With r2SCAN meta-GGA, we obtain for lanthanum on the indium site (La_In) in wurtzite indium nitride (neutral) a shortest La–N distance around La (×3) of 2.35 Å, a stretching force constant between lanthanum and each of its 3 nearest nitrogen atoms of 6.2 eV/Å², a separation between lanthanum and its 4th closest neighboring nitrogen atom of 2.38 Å and a bond-stretching force constant k between La and its 4th closest N atom of 5.4 eV/Å².
With r2SCAN meta-GGA, we obtain for an In atom (with a share of the trapped electrons; neighbours O at 2.03, 2.11 and 2.27 Å; nearest metal In at 2.73 Å; 4.74 Å from the defect) at interstitial H (charge -1; as a hydroxyl; nearest metals Ga at 2.4 Å, Ga at 2.6 Å, Ga at 2.6 Å, In at 2.7 Å and In at 3.4 Å) in a-In-Ga-O (cation ratio In:Ga = 1:1) (remark: a learned potential made the glass; metals trap two of the electrons, and in HSE06 such forms are almost never as stable as charge +1) an increase in s-electron count within the atomic sphere relative to the same atom without the defect of 0.09.
With HSE06 on r2SCAN geometries, we obtain for an In atom (neighbours O at 2.11, 2.15, 2.18, 2.19, 2.20 and 2.30 Å; nearest metal In at 3.16 Å; 5.14 Å from the defect) at an O vacancy holding one H (charge 0; as H on metal; the missing O was bonded to 2 In and 1 Ga; nearest metals In at 2.1 Å, Ga at 2.2 Å, In at 2.4 Å, Zn at 3.8 Å and In at 3.9 Å) in a-InGaZnO (In:Ga:Zn = 10:1:1) (remark: not checked against measurements; a learned potential made the glass; it may ionize in a larger cell; this method's Ga and In couplings were 30 to 70% too small in two measured radicals; the isotropic part lacks core polarization; this form is never the stable one in HSE06) a ¹¹⁵In hyperfine tensor average (Axx + Ayy + Azz)/3 of 57.6 MHz, a ¹¹⁵In HFCC (smallest-magnitude principal component) of 56.2 MHz, an A_mid(¹¹⁵In) (hyperfine principal value of intermediate magnitude) of 56.8 MHz and a ¹¹⁵In hyperfine interaction along the principal axis of strongest coupling of 59.7 MHz.
Calculations on the abstraction RhH(PF3)4(g) + Cl(g) → Rh(PF3)4(g) + HCl(g) with transition-state theory with Eckart tunneling on PBE0-D3(BJ)//ωB97X-D3(BJ) (remark: not checked against measurements; in ωB97M-V at 300 °C it's limited by collisions, so only an upper bound; overstated, as the saddle lies below the reactants) yield a log10 k at 100 °C (high-pressure limit, k in cm³ molecule⁻¹ s⁻¹) of -9.4, a log10 k at 200 °C (high-pressure limit, k in cm³ molecule⁻¹ s⁻¹) of -9.4, a log10 k at 300 °C (high-pressure limit, k in cm³ molecule⁻¹ s⁻¹) of -9.3 and a log10 k at 400 °C (high-pressure limit, k in cm³ molecule⁻¹ s⁻¹) of -9.3.
With LC-ωPBE-D3(BJ)/SMD//B3LYP-D4, we obtain for Si–Si bond oxidation in Si(OH)3-SiH2SiH3 (Si cluster model) by aqueous HO2⁻ (3 further explicit waters, etchant at 1 mol/L, multistep oxidation) (remark: this method missed its lab check; the change with temperature is unreliable) a base-10 logarithm of the per-bond Eyring rate in s⁻¹ at 80 °C and an etchant concentration of 1 mol L⁻¹ of 3.3.
Calculations on a Ga vacancy near the interface of pseudomorphic Al0.25Ga0.75N on GaN(0001) (1.0 Å into the Al0.25Ga0.75N from interface 2, the N face, (000-1), of GaN against Al0.25Ga0.75N, at a site bonded to 4 N) with HSE06 hybrid DFT (remark: one site in one model) yield a total spin magnetic moment (q = -3) of 0.00 Bohr magnetons and a shortest N-N distance across the vacancy in charge state -3 of 3.53 Å.
Calculations on H2 adsorbed on Al-terminated Al3Ti(110) precovered with 3.6 N(CH3)2 per nm² (1.4 nm² cell) with r2SCAN+rVV10//rev-vdW-DF2 (remark: the same calculation in rev-vdW-DF2 missed its lab check on clean surfaces) yield an adsorption energy, with more negative values meaning stronger binding of -0.07 eV and a ΔE_ads relative to the clean surface (positive = weaker adsorption) of -0.02 eV.
With r2SCAN molecular dynamics, we obtain for a primary N recoil in silicon nitride (β-Si3N4 structure, on a threefold axis, bonded to 3 Si, 182-atom cell at 0 K, kicked about 3° off [10-10], 6° from pointing at a bonded neighbour, on a line that passes 0.2 Å from the Si atom 1.7 Å ahead) (remark: not checked against measurements; from the kinematics of one head-on collision with a free atom) a threshold Xe ion energy for any lasting displacement damage of 129 eV and a knock-on threshold Eth (incident electron energy, any stable defect) of 233 keV.